## orthorhombic manganese iron germanide MnFeGe in Pmmn, #59, under an applied pressure of 4 GPa
HSE06 hybrid DFT results
remark: doubtful
volume per atom: 14.6 Å³/atom

## cubic LaOH in F-43m, #216
DFT (PBEsol) results
volume per atom: 14.8 Å³/atom